Computed values

r²SCAN+rVV10 run on MnZrTe3 (P2_1/m), at 600 K finished: phononic part of the thermal conductivity = 0.96 W m-1 K-1, lattice contribution to thermal conductivity in the isotopically pure limit = 0.96 W m-1 K-1, lattice thermal conductivity at a crystallite size of 100 nm = 0.81 W m-1 K-1, phonon thermal diffusivity = 0.62 mm²/s, ρc_v = 1.54 MJ/(m³ K), heat-capacity-weighted anharmonic linewidth-to-frequency ratio in percent = 5.4
DFT-r2SCAN run on Sc8N5 (R-3m) finished: highest lattice vibrational frequency = 591 1/cm, ⟨ω_ph⟩ = 333 1/cm, first-moment Debye temperature = 638 K, largest frequency gap in the phonon band structure = 10 1/cm, zero-point energy correction = 61.8 meV per atom, heat capacity per unit mass at constant volume and 298 K = 0.603 J g⁻¹ K⁻¹
DFT-r2SCAN run on Lu3Y13O24 (C2) finished: barrier height for polarisation switching, upper bound = 163 meV per atom, polar double-well depth (upper bound) = 163 meV per atom, upper limit on the intrinsic ferroelectric switching field E_sw = 64.5 MV/cm, energy difference ΔE (non-polar reference minus polar structure) = 163 meV per atom
r²SCAN + SOC run on Au2SbS2 (C2/m), conduction electrons (remark: The undoped crystal's own electrons and holes change the coefficient by 10 μV/K or more up to 10¹⁹ per cm³ at 900 K, and the second set's often at heavier doping and lower temperature too. Those values hang on the gap, and on giving electrons and holes the same relaxation time. r2SCAN usually makes a gap too narrow. HSE06 gives these bands a gap of 1.18 eV) finished: Seebeck coefficient at 600 K and a carrier concentration of 1e+18 cm⁻³ = -542 uV/K, Seebeck coefficient at 600 K and a carrier concentration of 1e+19 cm⁻³ = -348 uV/K, Seebeck coefficient at 600 K and a carrier concentration of 1e+20 cm⁻³ = -153 uV/K
DFT-r2SCAN run on NbVP (Pnma) finished: temperature coefficient of resistivity at 300 K = 0.39 % per K, 77 K resistivity = 4.3 μΩ-cm, resistivity of a 8 nm nanowire along the most favorable of the three axes at 300 K = 40 μΩ-cm, current-weighted electron mean free path at 300 K = 3.3 nm, Drude relaxation time at 300 K = 7.5 fs, κ_el at 300 K from the Wiedemann–Franz relation = 20 W m-1 K-1
r²SCAN+U and HSE06 run on MgFeF4 (Cmmm) finished: strongest IR peak position = 351 1/cm, absolute infrared intensity of the most intense band = 495 km/mol, sum of IR intensities = 1546 km/mol, maximum polar-mode LO frequency ω_LO = 608 1/cm
r²SCAN + SOC run on Sr3CaO4 (Pm-3m), conduction electrons finished: Seebeck coefficient at 900 K and a carrier concentration of 1e+18 cm⁻³ = -666 uV/K, Seebeck coefficient at 900 K and a carrier concentration of 1e+19 cm⁻³ = -468 uV/K, Seebeck coefficient at 900 K and a carrier concentration of 1e+20 cm⁻³ = -273 uV/K, Seebeck coefficient at 900 K and a carrier concentration of 1e+21 cm⁻³ = -105 uV/K
DFT-r2SCAN run on Cs2Sn(IO3)6 (R-3) finished: strongest IR peak position = 707 1/cm, absolute infrared intensity of the most intense band = 6539 km/mol, sum of IR intensities = 16227 km/mol, maximum polar-mode LO frequency ω_LO = 838 1/cm
DFT-r2SCAN run on K2TiF6 (P-3m1) finished: pressure coefficient dω/dp of the highest optical phonon = 6.0 cm-1/GPa, mode gamma of the highest-energy phonon = 0.34, lowest mode gamma of vibrations at 50 cm-1 or higher = -0.08, bulk modulus (K) = 34 GPa
DFT-r2SCAN run on LaAsO3 (P2_1/c) finished: strongest IR peak position = 627 1/cm, absolute infrared intensity of the most intense band = 864 km/mol, sum of IR intensities = 4019 km/mol, maximum polar-mode LO frequency ω_LO = 801 1/cm
DFT-r2SCAN run on CsHSeO4 (P2_1/c) finished: Cs RMS displacement per axis at 298 K = 0.166 angstrom, H RMS displacement per axis at 298 K = 0.201 angstrom, Se RMS displacement per axis at 298 K = 0.144 angstrom, O RMS displacement per axis at 298 K = 0.199 angstrom
r²SCAN+rVV10 and r²SCAN run on BaAg2SnSe2S2 (C2) (remark: signs depend on the cell's orientation) finished: piezoelectric strain coefficient d14 = -0.2 pC/N, piezoelectric strain coefficient d16 = 14.1 pC/N, piezoelectric strain coefficient d21 = 5.0 pC/N, piezoelectric strain coefficient d22 = 1.6 pC/N, piezoelectric strain coefficient d23 = -2.3 pC/N, piezoelectric strain coefficient d25 = 2.4 pC/N
r²SCAN+rVV10 run on GeO (Pca2_1), at 300 K finished: lattice thermal conductivity along the a axis = 11 W m-1 K-1, phonon thermal conductivity along b = 3.7 W m-1 K-1, κ_L,c = 22 W m-1 K-1
DFT-r2SCAN run on half-Heusler TiRhSb (F-43m) finished: mean LO phonon frequency ω_LO = 34 meV
DFT-HSE06 run on Mg2GaSbN4 (Pmn2_1) finished: optical dielectric constant = 4.87, real part of the refractive index = 2.21, Δn = 0.122, sub-bandgap reflectance = 0.142, electronic polarizability = 13.8 Å³ per formula unit
DFT-r2SCAN run on CaNbSi2O7 (C2), at 300 K finished: cutoff frequency for 50% of the phonon heat transport in 100 nm grains = 110 1/cm, cutoff frequency for 90% of the phonon heat transport in 100 nm grains = 365 1/cm